Computed values

We ran DFT-r2SCAN on a tin–nitrogen defect pair (Sn<sub>Si</sub>–N<sub>Si</sub>) in Si (charge -1, Cs but nearly C3v symmetry, atom: the defect's N, with 3 Si as neighbours) and found that its on-site force constant (stiffest axis, with all other atoms held) is 18.9 eV/Å², its on-site force constant (middle axis, with all other atoms held) is 17.9 eV/Å² and its on-site force constant (softest axis, with all other atoms held) is 3.34 eV/Å².

We ran DFT-r2SCAN on a sulfur–boron defect pair (S<sub>O</sub>–B<sub>Si</sub>) in alpha-quartz SiO<sub>2</sub> (P3<sub>2</sub>21, no. 154) (charge -1, C1 symmetry, atom: the defect's B, with 3 O and 1 S as neighbours) and found that its on-site force constant (stiffest axis, with all other atoms held) is 32.4 eV/Å², its on-site force constant (middle axis, with all other atoms held) is 31.2 eV/Å² and its on-site force constant (softest axis, with all other atoms held) is 16.1 eV/Å².

When a carbon–carbon defect pair (C<sub>i</sub>–C<sub>Si</sub>) in 4H-SiC (4H polytype, charge +2, Cs symmetry, atom: one of the defect's two C, with 3 C as neighbours) is calculated with DFT-r2SCAN, the on-site force constant (stiffest axis, with all other atoms held) is 55.1 eV/Å², the on-site force constant (middle axis, with all other atoms held) is 35.9 eV/Å² and the on-site force constant (softest axis, with all other atoms held) is 20.1 eV/Å².

We ran DFT-r2SCAN on a hydrogen–barium defect pair (H<sub>i</sub>–Ba<sub>Hf</sub>) in monoclinic HfO<sub>2</sub> (P2<sub>1</sub>/c, no. 14) (charge -3, C1 symmetry, atom: the defect's H, with 3 Hf, 4 O and 1 Ba as neighbours) (remark: may depend on the cell's size and k-points) and found that its on-site force constant (stiffest axis, with all other atoms held) is 6.45 eV/Å², its on-site force constant (middle axis, with all other atoms held) is 6.01 eV/Å², its on-site force constant (softest axis, with all other atoms held) is 3.04 eV/Å² and its harmonic zero-point energy with H less that with D is 63 meV.